Formula & Symmetry & System & Theory & Result \\
\hline
L12 CrPt3 & Pm-3m & (111) surface, 8.9 Å film & PBEsol & mean NN distance 2.677 Å; vertical distance between the film's topmost and bottommost nuclei 6.648 Å; shortest interatomic distance 2.648 Å \\
InGa2As2Sb & Imm2, orthorhombic & (100) facet, 6.3 Å thick layer & r2SCAN & mean NN distance 2.515 Å; vertical distance between the film's topmost and bottommost nuclei 5.029 Å; shortest interatomic distance 2.430 Å \\
Ba3Ga2 & C2/c, monoclinic & (110) facet, 12.3 Å thick layer & r2SCAN & mean NN distance 3.070 Å; vertical distance between the film's topmost and bottommost nuclei 10.66 Å; shortest interatomic distance 2.489 Å \\
CuAlSSe & Cc, monoclinic & (010) facet, 7.6 Å thick layer & HSE06 & mean NN distance 2.260 Å; vertical distance between the film's topmost and bottommost nuclei 6.464 Å; shortest interatomic distance 2.145 Å \\
BaAg2Ge2 & - & (100)-oriented film, thickness of about 9 Å, with substitution of the outermost Ag by Au & PBEsol & mean NN distance 2.741 Å; thickness between the outermost atoms 7.098 Å; distance from a substituent to the closest unsubstituted atom of the slab 2.582 Å \\
BaAuSn & - & (11-20) film, about 12 Å thick, with Ge for the outermost Sn & PBEsol & mean NN distance 2.876 Å; thickness between the outermost atoms 9.626 Å; distance from a substituent to the closest unsubstituted atom of the slab 2.532 Å \\
KTcO3 & P2_1/m, monoclinic & (001) facet, 6.5 Å thick layer & PBEsol & mean NN distance 1.988 Å; vertical distance between the film's topmost and bottommost nuclei 4.466 Å; shortest interatomic distance 1.695 Å \\
BaMgAg & P4/nmm, tetragonal & (100) facet, 7.0 Å thick layer & r2SCAN & mean NN distance 3.042 Å; vertical distance between the film's topmost and bottommost nuclei 4.752 Å; shortest interatomic distance 2.787 Å \\
LaIrSbO & P4/nmm, tetragonal & (100) facet, 8.4 Å thick layer & r2SCAN & mean NN distance 2.434 Å; vertical distance between the film's topmost and bottommost nuclei 7.171 Å; shortest interatomic distance 2.291 Å \\
Cu2Al5 & - & (101)-oriented film, thickness of about 8 Å, with substitution of the outermost Cu by Ni & PBEsol & mean NN distance 2.574 Å; thickness between the outermost atoms 7.616 Å; distance from a substituent to the closest unsubstituted atom of the slab 2.396 Å \\
Ba4Sr2Ca3 & C2/m, monoclinic & (010) facet, 4.7 Å thick layer & r2SCAN & mean NN distance 4.188 Å; vertical distance between the film's topmost and bottommost nuclei 3.500 Å; shortest interatomic distance 4.134 Å \\
MgMnPd6 & I4mm, tetragonal & (100) facet, 5.8 Å thick layer & PBEsol & mean NN distance 2.685 Å; vertical distance between the film's topmost and bottommost nuclei 3.946 Å; shortest interatomic distance 2.639 Å \\